Calculated properties

When a P_S center (site 2 of 8) in trigonal Mo2 S8 Ti1 V1 (P3m1) (1 of 24 replaced) is calculated with vdW-DF2, the substitution energy is 1.90 eV.
When a Cl_Te center in monoclinic Ag2 Ge1 Hg1 S3 Te1 (Cm) (1 of 4 replaced) is calculated with MACE-MPA-0 (machine-learned potential), the substitution energy is -0.79 eV.
When a Sr_Ta center in L12 TaRh3 (Pm-3m) (1 of 8 replaced) is calculated with GGA-PBEsol (remark: doubtful), the substitution energy is 3.27 eV.
We ran PET-OMAD-S (machine-learned potential) on Li substituting for Ga in YPt6Ga (P4/mmm) (1 in 4) and found that its substitution energy is 0.38 eV.
We ran GGA-PBEsol on an In_Pb center (site 1 of 2) in rhombohedral Ir1 Na1 O6 Pb2 (R3) (1 of 6 replaced) and found that its substitution energy is -0.79 eV.
We ran GGA-PBEsol on a Se_Br center in hexagonal Br1 Cl2 Rb1 (P6_3/mmc) (1 of 8 replaced) and found that its substitution energy is 1.39 eV.
When a P_Ge center (site 4 of 4) in tetragonal Ge7 Sn5 (P-4m2) (1 of 14 replaced) is calculated with r2SCAN+SOC (remark: doubtful: it includes the strain energy of another functional's geometry), the substitution energy is 0.38 eV.
We ran r2SCAN+D3(BJ) on Cl substituting for S in InHS (P-1) (1 in 8) and found that its substitution energy is 0.76 eV.
We ran GGA-PBEsol on a Sb_Se center in rhombohedral S6 Se2 Sn3 Ti1 (R-3m) (1 of 4 replaced) and found that its substitution energy is 1.05 eV.
When a Sr_Ba center (8-fold site) in tetragonal Ba3 O5 Si1 (I4/mcm) (1 of 12 replaced) is calculated with r2SCAN+D3(BJ) (remark: doubtful: it includes the strain energy of another functional's geometry), the substitution energy is -0.16 eV.
We ran HSE06 on a Ge_C center (next to 3 Hf and 3 V) in trigonal C3 Hf2 V1 (P-3m1) (1 of 12 replaced) (remark: doubtful: it includes the strain energy of another functional's geometry) and found that its substitution energy is 2.06 eV.
We ran r²SCAN on H substituting for O in MgAl2O4 (I41/amd) (1 in 16) and found that its substitution energy is 8.24 eV.